* Nb3WSi2C6 [P3m1], Mo_Nb defect (site 1 of 3), 1 in 9: DFT (r2SCAN) a 3.221 Å, cell length c 16.85 Å, ⟨d⟩ from the doped site to its 4 NNs 2.003 Å, volumetric strain based on volume per atom -0.705 %
* Hg5S2Se2Te [I-4m2]: Stillinger-Weber (force field) stiffness matrix element C44 23.22 GPa, Poisson's ratio from the Hill-averaged bulk and shear moduli 0.348, aggregate compressional wave velocity VP 3.120 km/s, transverse elastic wave velocity in the polycrystal 1.506 km/s, θD from elastic constants 166.3 K
* Sc5ZrP6 [C2/m], Sc_P (q = 0) defect (site 2 of 2), 36-atom cell: DFT (r2SCAN) DOS near EF (about ±0.4 eV) 0.345 states/eV per atom
* La2Ni3IrGe4 [Cmm2]: DFT (r2SCAN) a 5.998 Å, unit cell dimension b 6.031 Å, cell length c 9.736 Å